Calculated properties

Q: What does r2SCAN meta-GGA give for Ca2Cd15Al2Si6O32 (space group P-1)?
A: The tensile modulus is 104 GPa.